Computed values

Formula, Symmetry, System, Functional, Remark, Result
α-cristobalite SiO2(101) with 4.9 single silanols per nm², -, "band of the bend of OH bonded to Si (mixed with the Si-O stretch of OH bonded to Si; motion of the slab's own bonds; the higher in wavenumber of 2 such; one mode per cell) at the reacting site after the step Hf-O-H* + TiCl4 → Hf-O-TiCl3* + HCl (earlier: HfCl4 binds at O-H and loses Cl as HCl, then H2O replaces the grafted group's Cl with OH, releasing HCl (three times)), 1.6 nm² cell", PBEsol, "not checked against measurements; the product may have lower forms; rough, from few k-points", "infrared intensity (per cell, summed over both in-plane directions) 45 km/mol"
SnF4(001), -, "reaction Sn(dmae)3* + F* → Sn vacancy + SnF(dmae)3(g) (dmae = 2-dimethylaminoethoxide) at a top Sn atom (originally bonded to 6 F), 1.65 nm² cell", r²SCAN+rVV10, not checked against measurements; a state may be metastable; crowded by its periodic images, desorption energy of the etch product 5.55 eV
clean InP(110) surface, -, "reaction Zn(C2H5)2(g) → ZnC2H5* + C2H5* (dissociative adsorption; ZnC2H5 goes to the P atom and C2H5 to the In atom) at two bonded surface atoms (bare In and bare P), 1.47 nm² cell", r²SCAN+rVV10, charges from the smooth valence density, total Bader charge of the atoms that came from the gas (at the transition state) 0.05 e; total Bader charge of the atoms that came from the gas (with the products adsorbed) -0.01 e
substitutional B on a threefold-coordinated Si site with three Si neighbors near the HfO2/Si(001) interface, -, "0.7 Å into the Si from interface 2, the lower (001) face of Si against HfO2", HSE06, one site in one model; one charge is only metastable; this method missed its lab check, transition level above valence band of Si (-1/-2) 1.35 eV
amorphous Ga-Zn-O with Ga:Zn = 1:2, -, "O atom (bonded to 2 Ga and 2 Zn; 3.96 Å from the defect) at interstitial H (charge -1; as a hydroxyl; nearest metals Ga at 2.3 Å, Zn at 2.4 Å, Zn at 2.6 Å, Zn at 2.7 Å and Zn at 3.0 Å)", r2SCAN, "not checked against measurements; a learned potential made the glass; metals trap two of the electrons, and in HSE06 such forms are almost never as stable as charge +1; includes a lasting rearrangement of the glass; without the cell's charged background, about 0.2 eV higher per unit of positive charge; with the core hole its sign may differ", initial-state O 1s binding-energy shift (relative to its element's mean in the defect-free film) 0.68 eV; initial-state O 1s binding-energy shift (relative to the same atom without the defect) -0.14 eV
amorphous phase of In-Ga-Zn-O with 1:1:4 cation stoichiometry, -, "In atom (neighbours O at 2.13, 2.22, 2.22 and 2.25 Å; H at 1.95 Å; nearest metal Zn at 3.15 Å; 1.95 Å from the defect) at an O vacancy with one H 3.6 Å away (charge 0; as H on metal; the missing O was bonded to 2 In and 2 Zn; the metals nearest to the vacant site are In at 1.9 Å, In at 2.2 Å, Zn at 2.3 Å, Zn at 2.5 Å and In at 3.5 Å)", r2SCAN, a learned potential made the glass; it may ionize in a larger cell; this form is never the stable one in HSE06, net s spin on the atom (in its PAW sphere) 0.033 electrons; net p spin on the atom (in its PAW sphere) 0.043 electrons; net d spin on the atom (in its PAW sphere) 0.008 electrons
β-trisilicon tetranitride, "P63/m, hexagonal", "O_i-P_Si complex, charge 0, Cs symmetry, local vibrational mode: the 3rd highest of 3, mostly of atoms other than the defect's P and O, in a phonon gap", HSE06 at r²SCAN's lattice, "its lab check passed, but had no case like this", harmonic wavenumber 800 cm-1
W on Ga's site with added H near the interface of amorphous SiO2 on β-Ga2O3(-201), -, 2.6 Å into the β-Ga2O3 from interface 1, HISS, one site in one model; includes a wider rearrangement of the stack; not checked against measurements, binding energy (positive if bound) relative to a free H atom (charge 0 before and after) 1.65 eV; binding energy (positive if bound) relative to a free H atom (Fermi level at the CBM of β-Ga2O3) 1.65 eV
a single Al adatom on bare rutile TiO2(110), -, -, r²SCAN+rVV10, "this method missed its lab check on metal adatoms; the program warned about an electronic state; may depend on the cell and k-mesh; depends on the slab's thickness; one such structure, met by chance", "adsorption energy from the free atom, once it has entered or rearranged the surface -5.318 eV"
bare Rh(111) surface, -, "band of the C-C stretch of CH bonded to two C and Co (the lower in wavenumber of 2 such; one mode per cell) at the reacting site after the step CoCp(CO)2 → Co(C5H5)(CO)* + CO*, 1.0 nm² cell", rev-vdW-DF2, the product may have lower forms, mean length of the stretching bonds 1.432 Å
the gas-phase abstraction Ir(Me-amd)(CO)2 + OH → Ir(CH3NC(CH2)NCH3)(CO)2 + H2O, -, "Me-amd: N,N'-dimethylacetamidinate", transition-state theory with Eckart tunneling on PBE0-D3(BJ)//ωB97X-D3(BJ), "not checked against measurements; overstated, as the saddle lies below the reactants", "log10 of the rate constant in cm³ molecule⁻¹ s⁻¹ (100 °C, high-pressure limit) -12.4; log10 of the rate constant in cm³ molecule⁻¹ s⁻¹ (200 °C, high-pressure limit) -12.8; log10 of the rate constant in cm³ molecule⁻¹ s⁻¹ (300 °C, high-pressure limit) -13.1; log10 of the rate constant in cm³ molecule⁻¹ s⁻¹ (400 °C, high-pressure limit) -13.2"
m-hafnium(IV) oxide, -, "Nb_Hf center, charge 0, spin 1/2, about C1 symmetry, nucleus: Hf with 7 O at 2.05 to 2.24 Å, 3.4 Å from the atom with the most spin", r²SCAN on HSE06 geometries, hardly checked against measurements for such a metal; the isotropic part lacks core polarization, isotropic ¹⁷⁷Hf hyperfine coupling a 5.15 MHz; axial ¹⁷⁷Hf hyperfine coupling b (A∥ = a + 2b) 0.49 MHz
wurtzite AlN, P63mc, "vacancy of Al next to a vacancy of N, net spin 0 μB at charge 0 and 1 μB at charge -1", HSE06, a lower electronic state was found; such values missed their lab check, emission width at 0 K (electron capture at charge 0) 0.56 eV; emission width at 0 K (hole capture at charge -1) 0.48 eV
LiF(100) slab, -, "ligand transfer F* + SiCl3(CH3) → Cl* + SiFCl2(CH3), which hands Cl to a top Li atom (originally bonded to 5 F), 1.18 nm² cell", ωB97M-V//r²SCAN+rVV10, not checked against measurements; the product has a lower form, reaction energy (from the separated reactants to the separated products) 1.41 eV; desorption energy of the gaseous product 0.92 eV
the transition state of the gas-phase ligand exchange Sn(CH3)Cl3 + Al(CH3)3 → Sn(CH3)2Cl2 + Al(CH3)2Cl, -, singlet path, ωB97X-D3(BJ), -, magnitude of the imaginary frequency 60 cm-1; total Hirshfeld charge on the first reactant's atoms -0.03 e
rhombohedral InGaZnO4 (R3m) with Pb substituting for 25% of the In (3.1×10²¹ dopants per cm³), -, "crystal with Ga and Zn in separate layers, periodic array of neutral dopants, at the undoped r2SCAN lattice, no spin-orbit coupling", r2SCAN, not checked against measurements; its carriers are neither clearly free nor bound, mean energy of the Pb s level in the conduction band (above the valence band edge) 1.86 eV; bottom of the Pb s level in the conduction band (above the valence band edge) 1.13 eV; top of the Pb s level in the conduction band (above the valence band edge) 2.14 eV; filling of the Pb s level in the conduction band 47 %; share on Pb of the Pb s level in the conduction band 35 %
aqueous cleavage of the Ge-O bond of Ge(GeH3)(OH)2-OGeH3 (a cluster model of germanium's native oxide) by F⁻, -, "3 further explicit waters, etchant at 1 mol/L, associative path", ωB97M-V/C-PCM//B3LYP-D4, this method missed its lab check, "Gibbs energy barrier at 25 °C (largest rise from the reactants or any minimum reached first) 59.8 kJ/mol; log10 of the Eyring rate per bond in s⁻¹ (25 °C, 1 mol/L of etchant) 2.3"
HfSiO4, I41/amd, "La on Hf's site next to Ti on Hf's site, charge +1, spin 1, about C1 symmetry, nucleus: O with 1 Si at 1.65 Å and 2 Hf at 2.15 to 2.30 Å, 2.23 Å from the atom with the most spin", r²SCAN on HSE06 geometries, -, quadrupole coupling eQVzz/h of ¹⁷O 3.46 MHz; net spin on the atom (in its Voronoi cell) 0.300 electrons
trigonal Ta2N (tantalum heminitride), "P-31m, trigonal", "bismuth diffusion via vacancies, on Ta's site, paired with a vacancy of Ta", r2SCAN, this method missed its lab check, activation energy of diffusion at a fixed vacancy concentration 2.78 eV
"a 5-atom Zn cluster on TiN(111), with a full layer of NH in the places of the next N", -, lowest flat-lying form, r²SCAN+rVV10, an idealized termination, shortest Zn-Zn distance within the cluster 2.66 Å; shortest distance to a surface H atom 2.53 Å; net Bader charge on the cluster 0.07 e; net Hirshfeld spin moment on the cluster 0.0 μB; adhesion energy against the free cluster frozen in this shape (positive if bound) 1.28 eV
"gas-phase reaction of the precursor Pt(CH3)2(cod) with the co-reactant PH3, giving PtH(CH3)2(PH2)(cod) by oxidative addition", -, "cod: 1,5-cyclooctadiene", ωB97M-V//ωB97X-D3(BJ), -, Eckart tunneling factor at the highest transition state (100 °C) 1; Eckart tunneling factor at the highest transition state (200 °C) 1; Eckart tunneling factor at the highest transition state (300 °C) 1; Eckart tunneling factor at the highest transition state (400 °C) 1
amorphous phase of In-Ga-Zn-O with 1:3:6 cation stoichiometry, -, "Zn atom (bonded to 4 O at 1.90 to 2.00 Å), defect-free, quenched sample 8", r2SCAN, such values missed their lab check; a learned potential made the glass, quadrupole coupling C_Q of ⁶⁷Zn -15.4 MHz; field-gradient asymmetry η 0.66
pristine Ag(111), -, "ordered monolayer of the sulfonic acid C4H10O3S (R-SO3H → RSO3* + ½ H2, R = butyl), 4.63 molecules per nm², 1 per cell", BEEF-vdW on rev-vdW-DF2 geometries, this kind of calculation missed its lab check; such changes were mostly too negative, change in work function on coating -0.90 eV
a-SiO2-coated a-InGaZnO4, -, Si atom (bonded to 5 O at 1.69 to 1.79 Å; bonded to the added O; 2.1 Å into the amorphous SiO2 from the interface) at interstitial O (charge -2; 1.6 Å into the amorphous SiO2 from the interface) in a stack, r²SCAN ΔSCF on HSE06 geometries, atoms' shifts narrowly missed their lab check; one small model of the interface; includes a wider rearrangement of the stack; atoms move off their sites; the frozen core made Si's shifts 12% too large in test molecules, core-level Si 2p binding-energy shift (relative to the mean line inside the amorphous SiO2 without the defect) -0.96 eV